Computed values

[SCAN+rVV10] Cs₂SiS₃ (C2/m, monoclinic), -2.25% uniaxial strain parallel to [010]: volume = 32.0 Å³ per atom
[GGA-PBEsol] ordered Ge₀.₄Si₀.₆ (R3m, rhombohedral): volume = 21.0 Å³ per atom
[HSEsol] La₂Rh₄Zn₅In (Cmmm, orthorhombic): volume = 17.8 Å³ per atom
[PET-OMAD-S+D3(BJ) (machine-learned potential)] ordered Mg₀.₄Zn₀.₆O (I4/mmm, tetragonal), ε_biax = +1% in the (001) plane: volume = 9.5 Å³ per atom